Computed values

GGA-PBEsol run on tetragonal TiPbO3 (P4mm, tetragonal), (110) biaxial strain, ε = -1% finished: cell length a = 3.853 Å, volumetric mass density = 8.041 g/cm3, ⟨dNN⟩ = 1.992 Å, distance from Ti to its farthest first-shell neighbor = 1.960 Å, out-of-plane strain ε⊥ for the (110) orientation = 0.554 %; vs experiment: unstrained TiPbO3 (tetragonal perovskite (E2_1), P4mm): a = 3.9, c = 4.14 Å; unstrained TiPbO3 (tetragonal perovskite, P4mm): density = 7.97 g/cm³
GGA-PBE run on HfGaN2F (P-6m2, hexagonal) finished: cell length a = 3.426 Å, cell length c = 6.117 Å, volumetric mass density = 7.883 g/cm3, ⟨dNN⟩ = 1.987 Å
GGA-PBE run on Ni3CoSi8 (Pmmm, orthorhombic) finished: cell length a = 3.830 Å, b-axis length = 5.401 Å, cell length c = 7.658 Å, volumetric mass density = 4.820 g/cm3, ⟨dNN⟩ = 2.327 Å, minimum distance from Co to its nearest neighbors = 2.315 Å
PBE+D3(BJ) run on SnHfS4 (P-3m1, trigonal), +1% [11-20] uniaxial strain finished: cell length a = 3.640 Å, cell length c = 11.57 Å, volumetric mass density = 5.291 g/cm3, ⟨dNN⟩ = 2.557 Å, minimum distance from S to its nearest neighbors = 2.545 Å, distance from S to its farthest first-shell neighbor = 2.582 Å
GGA-PBEsol run on Cd3Mg5S8 (P-4, tetragonal) finished: cell length a = 5.710 Å, cell length c = 11.44 Å, volumetric mass density = 3.183 g/cm3, ⟨dNN⟩ = 2.458 Å
r2SCAN meta-GGA run on CdPb3Se4 (C2/m, monoclinic), (100) biaxial strain, ε = +3% finished: cell length a = 13.77 Å, b-axis length = 4.410 Å, cell length c = 7.671 Å, volumetric mass density = 7.628 g/cm3, ⟨dNN⟩ = 2.947 Å, minimum distance from Se to its nearest neighbors = 2.885 Å
r2SCAN meta-GGA run on KNaNiF4 (Fmm2), +1% biaxial strain in the (110) plane finished: cell length a = 5.628 Å, b-axis length = 5.529 Å, cell length c = 12.53 Å, volumetric mass density = 3.353 g/cm3, ⟨dNN⟩ = 2.120 Å, minimum distance from K to its nearest neighbors = 2.467 Å
GGA-PBE run on Ga2S3 (R-3c, rhombohedral) finished: cell length a = 6.209 Å, cell length c = 16.82 Å, volumetric mass density = 4.182 g/cm3, ⟨dNN⟩ = 2.414 Å, minimum distance from Ga to its nearest neighbors = 2.414 Å, distance from Ga to its farthest first-shell neighbor = 2.567 Å; vs experiment: Ga2S3 (monoclinic, wurtzite superstructure, Cc): density = 3.77 g/cm³